DFT results

r2SCAN run on ZnPt₂Sc in Fm3̄m, (111) slab finished: work function = 4.59 eV
r2SCAN run on ClF₆ in Im3̄m, (110) slab, different surface termination finished: work function = 8.10 eV
r2SCAN run on Mn₃Y₂Si in R3̄m, (101̄7) slab finished: work function = 3.23 eV
PBEsol run on Co2Rh in Pnma, (012) surface finished: work function = 4.82 eV
r2SCAN run on W₄HfC₅ in R3̄m, (011̄8) slab finished: work function = 4.16 eV
r2SCAN run on NiMn₃Sc₂ in R3̄m, (0001) slab finished: work function = 3.20 eV
r2SCAN+rVV10 run on FeTe₂ in C2/m, (100) slab finished: work function = 4.85 eV
r2SCAN run on NiMn₃Y₂ in R3̄m, (101̄1) slab finished: work function = 2.84 eV
r2SCAN run on ZnNi₃As₂ in P6/mmm, (213̄2) slab, non-spin-polarized finished: work function = 4.71 eV
r2SCAN run on Nb2VMn3 in R-3m, (11-20) surface finished: work function = 4.16 eV
r2SCAN run on MgCoNi in Imma, (011) surface finished: work function = 3.42 eV
r2SCAN run on Mo₃VMgN₆ in P3̄1m, (21̄1̄3) slab finished: work function = 4.07 eV
r2SCAN run on MgNiAs in Pnma, (112) surface, no spin finished: work function = 4.17 eV
r2SCAN run on L10 FePt in P4/mmm, (102) surface finished: work function = 4.22 eV
r2SCAN+rVV10 run on AuCaAs in P6₃/mmc, (101̄2) slab finished: work function = 3.71 eV
r2SCAN run on CoSi in P21/c, (101) surface, no spin finished: work function = 4.88 eV [experimental value: CoSi (P213): work function = 4.87 eV (polycrystal)]